Relaxed structures from a DFT study of WF6 adsorbed on Si-terminated tetragonal WSi2(112) precovered with 7.2 H per nm²

They can include metastable forms and reference structures, such as a clean host or a free molecule. Learned potentials proposed many of the starting structures, and made any amorphous part.

A slab (F6H9Si60W25), relaxed in rev-vdW-DF2 with the first 48 atoms held:
100
Lattice="12.8777 0 0 -3.2607 9.6582 0 0 0 27.5" pbc="T T F"
Si 3.079 3.092 6
Si 9.518 3.092 6
Si -0.154 6.311 6
Si 6.285 6.311 6
Si 3.051 9.531 6
Si 9.49 9.531 6
Si 5.51 2.3 6.67
Si 11.949 2.3 6.67
Si 2.276 5.519 6.67
Si 8.715 5.519 6.67
Si -0.957 8.739 6.67
Si 5.482 8.739 6.67
W 1.479 1.485 7.322
W 7.918 1.485 7.322
W 4.685 4.705 7.322
W 11.124 4.705 7.322
W 1.451 7.924 7.322
W 7.89 7.924 7.322
Si 3.887 0.671 7.973
Si 10.326 0.671 7.973
Si 0.654 3.89 7.973
Si 7.093 3.89 7.973
Si 3.86 7.109 7.973
Si 10.299 7.109 7.973
Si 3.085 3.098 8.643
Si 9.524 3.098 8.643
Si -0.148 6.317 8.643
Si 6.29 6.317 8.643
Si 3.057 9.537 8.643
Si 9.496 9.537 8.643
W 5.493 2.283 9.294
W 11.932 2.283 9.294
W 2.26 5.503 9.294
W 8.699 5.503 9.294
W -0.973 8.722 9.294
W 5.465 8.722 9.294
Si 1.462 1.468 9.946
Si 7.901 1.468 9.946
Si 4.668 4.688 9.946
Si 11.107 4.688 9.946
Si 1.435 7.907 9.946
Si 7.874 7.907 9.946
Si 3.893 0.676 10.616
Si 10.332 0.676 10.616
Si 0.66 3.896 10.616
Si 7.099 3.896 10.616
Si 3.866 7.115 10.616
Si 10.304 7.115 10.616
W 3.091 3.104 11.268
W 9.507 3.111 11.274
W -0.16 6.32 11.277
W 6.285 6.302 11.283
W 3.064 9.524 11.273
W 9.501 9.517 11.271
Si 5.508 2.304 11.889
Si 11.952 2.299 11.878
Si 2.281 5.516 11.889
Si 8.704 5.52 11.897
Si -0.966 8.735 11.887
Si 5.472 8.737 11.895
Si 7.905 1.445 12.799
Si 1.464 1.459 12.796
Si 4.667 4.677 12.812
Si 11.119 4.678 12.778
Si 1.431 7.909 12.781
Si 7.884 7.908 12.779
W 3.903 0.685 13.122
W 10.354 0.691 13.133
W 0.667 3.903 13.13
W 7.113 3.904 13.236
W 3.874 7.13 13.241
W 10.325 7.138 13.245
Si 3.057 3.04 13.884
Si 9.539 3.012 13.876
Si -0.141 6.268 13.887
Si 6.3 6.283 13.882
Si 3.032 9.495 13.887
Si 9.472 9.514 13.88
Si 5.646 2.179 14.506
Si 12.107 2.249 14.504
Si 8.951 5.357 14.508
Si 2.318 5.495 14.508
Si 5.752 8.629 14.509
Si -0.762 8.696 14.503
H 6.967 3.656 14.961
H 3.761 6.865 14.965
H 10.087 6.921 14.965
H 5.564 2.158 16.001
H 12.008 2.228 16.007
H 8.871 5.315 16.001
H 2.241 5.468 16.003
H 5.636 8.635 16.008
H -0.841 8.656 16.007
F 5.017 4.97 16.512
F 6.888 6.56 17.428
F 7.073 3.967 17.799
W 5.788 5.259 18.2
F 4.498 6.557 18.536
F 4.682 3.946 18.915
F 6.567 5.558 19.859

A slab (F6H9Si60W25, net moment 0.8 μB), relaxed in rev-vdW-DF2 with the first 48 atoms held:
100
Lattice="12.8777 0 0 -3.2607 9.6582 0 0 0 27.5" pbc="T T F"
Si 3.079 3.092 6
Si 9.518 3.092 6
Si -0.154 6.311 6
Si 6.285 6.311 6
Si 3.051 9.531 6
Si 9.49 9.531 6
Si 5.51 2.3 6.67
Si 11.949 2.3 6.67
Si 2.276 5.519 6.67
Si 8.715 5.519 6.67
Si -0.957 8.739 6.67
Si 5.482 8.739 6.67
W 1.479 1.485 7.322
W 7.918 1.485 7.322
W 4.685 4.705 7.322
W 11.124 4.705 7.322
W 1.451 7.924 7.322
W 7.89 7.924 7.322
Si 3.887 0.671 7.973
Si 10.326 0.671 7.973
Si 0.654 3.89 7.973
Si 7.093 3.89 7.973
Si 3.86 7.109 7.973
Si 10.299 7.109 7.973
Si 3.085 3.098 8.643
Si 9.524 3.098 8.643
Si -0.148 6.317 8.643
Si 6.29 6.317 8.643
Si 3.057 9.537 8.643
Si 9.496 9.537 8.643
W 5.493 2.283 9.294
W 11.932 2.283 9.294
W 2.26 5.503 9.294
W 8.699 5.503 9.294
W -0.973 8.722 9.294
W 5.465 8.722 9.294
Si 1.462 1.468 9.946
Si 7.901 1.468 9.946
Si 4.668 4.688 9.946
Si 11.107 4.688 9.946
Si 1.435 7.907 9.946
Si 7.874 7.907 9.946
Si 3.893 0.676 10.616
Si 10.332 0.676 10.616
Si 0.66 3.896 10.616
Si 7.099 3.896 10.616
Si 3.866 7.115 10.616
Si 10.304 7.115 10.616
W 3.065 3.107 11.28
W 9.537 3.081 11.279
W -0.153 6.3 11.285
W 6.279 6.328 11.289
W 3.064 9.512 11.274
W 9.483 9.529 11.291
Si 5.513 2.296 11.878
Si 11.937 2.3 11.898
Si 2.265 5.515 11.895
Si 8.723 5.512 11.887
Si -0.964 8.731 11.892
Si 5.461 8.75 11.854
Si 1.484 1.457 12.763
Si 7.888 1.453 12.81
Si 4.676 4.674 12.773
Si 11.116 4.664 12.808
Si 1.443 7.903 12.77
Si 7.903 7.891 12.767
W 3.911 0.687 13.132
W 7.107 3.898 13.126
W 10.337 0.69 13.237
W 0.678 3.906 13.236
W 3.879 7.136 13.246
W 10.323 7.123 13.237
Si 3.111 3.008 13.888
Si 9.49 3.048 13.882
Si 6.328 6.212 13.896
Si -0.135 6.279 13.878
Si 3.009 9.508 13.881
Si 9.524 9.47 13.89
Si 5.741 8.549 14.369
Si -0.66 2.102 14.516
Si 5.697 2.225 14.502
Si 2.511 5.353 14.507
Si 8.903 5.374 14.513
Si -0.661 8.617 14.516
H 10.251 0.438 14.966
H 0.504 3.67 14.963
H 10.192 6.849 14.962
H 3.689 6.914 14.97
H 12.073 2.119 16.007
H 5.616 2.196 16.006
H 2.407 5.338 16.002
H 8.805 5.356 16.008
H -0.773 8.591 16.017
F 5.551 8.587 16.114
F 8.318 8.287 16.673
F 6.492 6.542 17.399
F 10.081 0.501 17.765
W 6.81 8.313 17.844
F 5.257 8.335 18.914
F 7.888 8.062 19.327

A slab (F6H9Si60W25, net moment 0.8 μB), relaxed in rev-vdW-DF2 with the first 48 atoms held:
100
Lattice="12.8777 0 0 -3.2607 9.6582 0 0 0 27.5" pbc="T T F"
Si 3.079 3.092 6
Si 9.518 3.092 6
Si -0.154 6.311 6
Si 6.285 6.311 6
Si 3.051 9.531 6
Si 9.49 9.531 6
Si 5.51 2.3 6.67
Si 11.949 2.3 6.67
Si 2.276 5.519 6.67
Si 8.715 5.519 6.67
Si -0.957 8.739 6.67
Si 5.482 8.739 6.67
W 1.479 1.485 7.322
W 7.918 1.485 7.322
W 4.685 4.705 7.322
W 11.124 4.705 7.322
W 1.451 7.924 7.322
W 7.89 7.924 7.322
Si 3.887 0.671 7.973
Si 10.326 0.671 7.973
Si 0.654 3.89 7.973
Si 7.093 3.89 7.973
Si 3.86 7.109 7.973
Si 10.299 7.109 7.973
Si 3.085 3.098 8.643
Si 9.524 3.098 8.643
Si -0.148 6.317 8.643
Si 6.29 6.317 8.643
Si 3.057 9.537 8.643
Si 9.496 9.537 8.643
W 5.493 2.283 9.294
W 11.932 2.283 9.294
W 2.26 5.503 9.294
W 8.699 5.503 9.294
W -0.973 8.722 9.294
W 5.465 8.722 9.294
Si 1.462 1.468 9.946
Si 7.901 1.468 9.946
Si 4.668 4.688 9.946
Si 11.107 4.688 9.946
Si 1.435 7.907 9.946
Si 7.874 7.907 9.946
Si 3.893 0.676 10.616
Si 10.332 0.676 10.616
Si 0.66 3.896 10.616
Si 7.099 3.896 10.616
Si 3.866 7.115 10.616
Si 10.304 7.115 10.616
W 3.073 3.094 11.287
W 9.529 3.097 11.269
W -0.152 6.31 11.29
W 6.275 6.317 11.284
W 3.044 9.519 11.284
W 9.504 9.523 11.279
Si 5.498 2.295 11.891
Si 11.945 2.303 11.888
Si 2.264 5.518 11.9
Si 8.722 5.509 11.885
Si -0.967 8.739 11.897
Si 5.473 8.737 11.856
Si 1.46 1.446 12.812
Si 7.908 1.469 12.755
Si 4.693 4.68 12.764
Si 11.096 4.663 12.818
Si 1.456 7.901 12.785
Si 7.882 7.896 12.761
W 10.339 0.684 13.133
W 7.114 3.899 13.128
W 3.912 0.694 13.233
W 0.665 3.903 13.233
W 10.305 7.125 13.229
W 3.896 7.141 13.255
Si 3.104 3.035 13.874
Si 9.491 3.03 13.893
Si 6.315 6.236 13.897
Si -0.137 6.265 13.878
Si 3.067 9.513 13.876
Si 9.468 9.487 13.896
Si 5.72 8.659 14.387
Si 5.804 2.183 14.519
Si 12.094 2.164 14.508
Si 2.558 5.317 14.516
Si 8.798 5.462 14.501
Si -0.722 8.568 14.512
H 3.767 0.409 14.957
H 0.57 3.639 14.961
H 3.675 6.916 14.977
H 10.214 6.867 14.956
H 5.675 2.16 16.019
H 12.009 2.165 16.004
H 2.415 5.328 16.007
H 8.746 5.415 15.998
H -0.859 8.578 16.003
F 5.562 8.641 16.164
F 8.329 8.506 16.654
F 6.623 6.729 17.561
F 10.059 0.726 17.664
W 6.851 8.545 17.854
F 5.321 8.581 18.95
F 7.963 8.443 19.329

A slab (F6H9Si60W25, net moment 1.1 μB), relaxed in rev-vdW-DF2 with the first 48 atoms held:
100
Lattice="12.8777 0 0 -3.2607 9.6582 0 0 0 27.5" pbc="T T F"
Si 3.079 3.092 6
Si 9.518 3.092 6
Si -0.154 6.311 6
Si 6.285 6.311 6
Si 3.051 9.531 6
Si 9.49 9.531 6
Si 5.51 2.3 6.67
Si 11.949 2.3 6.67
Si 2.276 5.519 6.67
Si 8.715 5.519 6.67
Si -0.957 8.739 6.67
Si 5.482 8.739 6.67
W 1.479 1.485 7.322
W 7.918 1.485 7.322
W 4.685 4.705 7.322
W 11.124 4.705 7.322
W 1.451 7.924 7.322
W 7.89 7.924 7.322
Si 3.887 0.671 7.973
Si 10.326 0.671 7.973
Si 0.654 3.89 7.973
Si 7.093 3.89 7.973
Si 3.86 7.109 7.973
Si 10.299 7.109 7.973
Si 3.085 3.098 8.643
Si 9.524 3.098 8.643
Si -0.148 6.317 8.643
Si 6.29 6.317 8.643
Si 3.057 9.537 8.643
Si 9.496 9.537 8.643
W 5.493 2.283 9.294
W 11.932 2.283 9.294
W 2.26 5.503 9.294
W 8.699 5.503 9.294
W -0.973 8.722 9.294
W 5.465 8.722 9.294
Si 1.462 1.468 9.946
Si 7.901 1.468 9.946
Si 4.668 4.688 9.946
Si 11.107 4.688 9.946
Si 1.435 7.907 9.946
Si 7.874 7.907 9.946
Si 3.893 0.676 10.616
Si 10.332 0.676 10.616
Si 0.66 3.896 10.616
Si 7.099 3.896 10.616
Si 3.866 7.115 10.616
Si 10.304 7.115 10.616
W 3.09 3.079 11.28
W 9.512 3.086 11.295
W -0.164 6.321 11.277
W 6.279 6.31 11.3
W 3.055 9.522 11.301
W 9.484 9.518 11.299
Si 2.272 5.524 11.848
Si 5.503 2.292 11.892
Si 11.932 2.3 11.855
Si 8.702 5.516 11.897
Si -0.968 8.732 11.89
Si 5.471 8.734 11.899
Si 1.485 1.455 12.751
Si 7.92 1.456 12.785
Si 4.679 4.659 12.786
Si 11.121 4.675 12.763
Si 1.437 7.897 12.782
Si 7.891 7.9 12.782
W 0.677 3.909 13.142
W 3.9 0.685 13.225
W 7.109 3.905 13.228
W 10.316 7.122 13.232
W 10.359 0.7 13.26
W 3.856 7.108 13.257
Si 3.087 3.029 13.877
Si 9.535 3.045 13.884
Si -0.145 6.245 13.865
Si 6.298 6.251 13.887
Si 3.074 9.48 13.895
Si 9.528 9.476 13.895
Si -0.595 2.171 14.393
Si 2.432 5.337 14.383
Si 5.745 2.128 14.51
Si 8.988 5.325 14.518
Si 5.756 8.546 14.522
Si -0.703 8.562 14.508
H 3.776 0.424 14.954
H 10.236 0.461 14.991
H 7.013 3.622 14.955
H 3.738 6.776 14.993
H 10.194 6.85 14.959
H 5.596 2.149 16.001
H 8.84 5.337 16.009
H -0.811 8.54 16.003
H 5.621 8.555 16.014
F -0.602 2.345 16.105
F 2.142 5.225 16.078
F -0.583 5.054 16.726
F 2.043 2.554 16.775
W 0.737 3.821 17.194
F -0.183 2.881 18.511
F 1.637 4.811 18.488

A slab (H9Si60W24), relaxed in rev-vdW-DF2 with the first 48 atoms held:
93
Lattice="12.8777 0 0 -3.2607 9.6582 0 0 0 27.5" pbc="T T F"
Si 3.079 3.092 6
Si 9.518 3.092 6
Si -0.154 6.311 6
Si 6.285 6.311 6
Si 3.051 9.531 6
Si 9.49 9.531 6
Si 5.51 2.3 6.67
Si 11.949 2.3 6.67
Si 2.276 5.519 6.67
Si 8.715 5.519 6.67
Si -0.957 8.739 6.67
Si 5.482 8.739 6.67
W 1.479 1.485 7.322
W 7.918 1.485 7.322
W 4.685 4.705 7.322
W 11.124 4.705 7.322
W 1.451 7.924 7.322
W 7.89 7.924 7.322
Si 3.887 0.671 7.973
Si 10.326 0.671 7.973
Si 0.654 3.89 7.973
Si 7.093 3.89 7.973
Si 3.86 7.109 7.973
Si 10.299 7.109 7.973
Si 3.085 3.098 8.643
Si 9.524 3.098 8.643
Si -0.148 6.317 8.643
Si 6.29 6.317 8.643
Si 3.057 9.537 8.643
Si 9.496 9.537 8.643
W 5.493 2.283 9.294
W 11.932 2.283 9.294
W 2.26 5.503 9.294
W 8.699 5.503 9.294
W -0.973 8.722 9.294
W 5.465 8.722 9.294
Si 1.462 1.468 9.946
Si 7.901 1.468 9.946
Si 4.668 4.688 9.946
Si 11.107 4.688 9.946
Si 1.435 7.907 9.946
Si 7.874 7.907 9.946
Si 3.893 0.676 10.616
Si 10.332 0.676 10.616
Si 0.66 3.896 10.616
Si 7.099 3.896 10.616
Si 3.866 7.115 10.616
Si 10.304 7.115 10.616
W 3.081 3.079 11.3
W 9.514 3.086 11.3
W -0.165 6.316 11.29
W 6.275 6.306 11.306
W 3.053 9.523 11.306
W 9.483 9.515 11.299
Si 2.247 5.533 11.837
Si 5.503 2.291 11.893
Si 11.93 2.297 11.884
Si 8.703 5.513 11.892
Si -0.97 8.729 11.891
Si 5.475 8.74 11.891
Si 1.478 1.441 12.73
Si 7.927 1.461 12.765
Si 4.702 4.661 12.76
Si 11.116 4.68 12.76
Si 1.446 7.908 12.773
Si 7.89 7.898 12.759
W 3.901 0.686 13.235
W 10.354 0.69 13.244
W 0.673 3.918 13.169
W 7.111 3.904 13.231
W 10.308 7.124 13.231
W 3.877 7.139 13.264
Si 3.092 2.983 13.913
Si 9.536 3.039 13.89
Si -0.147 6.266 13.883
Si 6.308 6.252 13.888
Si 3.074 9.482 13.899
Si 9.517 9.457 13.902
Si 2.554 5.274 14.252
Si -0.567 2.139 14.375
Si 5.792 2.109 14.514
Si 8.985 5.322 14.513
Si 5.776 8.545 14.521
Si -0.701 8.556 14.511
H 3.834 0.36 14.957
H 10.245 0.408 14.974
H 7.018 3.632 14.96
H 10.216 6.838 14.958
H 3.932 6.885 15.007
H 5.632 2.127 16.005
H 8.839 5.338 16.006
H 5.641 8.549 16.015
H -0.841 8.555 16.004
